ordered Ta0.5Nb0.5W2Mo [P-4m2, #115] by PBEsol → electronic density of states near the Fermi level (within about 0.4 eV) 0.431 states/eV per atom, shear modulus (VRH average) 125.0 GPa, aggregate Young's modulus Y (VRH) 326.7 GPa, elastic modulus C11 440.8 GPa, elastic modulus C12 220.9 GPa, elastic modulus C13 182.0 GPa
SrAlNbO5 [C2/c, #15] by PBEsol → calculated width of the largest electronic gap close to E_F 3.301 eV, calculated HOMO-LUMO gap 3.301 eV
Hf2GeSiO8 [Cmm2], In substituting for Si, 1 in 4 by optB88-vdW → calculated width of the largest electronic gap close to E_F 2.781 eV, calculated HOMO-LUMO gap 0.000 eV
AlZn15S10Te6 [P1, #1] by MS-B86bl (remark: doubtful) → max. atomic spin moment m_s 0.015 μ_B
SnSe, Ga substituting for Sn (Ga(Sn)) in a sheet, 1 in 18 by N12-SX (remark: doubtful) → total spin magnetic moment of the cell 1 μ_B
Mg8RhAu3 [C2/m, #12] by r2SCAN → calculated VBM–CBM gap 0.00 eV
Cu6Hf2ZrAs6 [P-31m, #162] by PET-OMAD-S (machine-learned potential) → atomic volume 16.6 Å^3/atom
ZrTiPd [P4/mmm], (101) surface, 12.2 Å film by r2SCAN → work function 3.20 eV